Simulation summary

Co (Fm-3m, cubic), O_i, ferromagnetic state, in equilibrium with O2 at 1 bar, provided no compound precipitates by RPBE (remark: this method missed its lab check on heats of solution) => log10 of the equilibrium concentration of dissolved O in atoms per host atom at 100 °C -7.0, log10 of the equilibrium concentration of dissolved O in atoms per host atom at 400 °C -5.9, log10 of the equilibrium concentration of dissolved O in atoms per host atom at 800 °C -5.4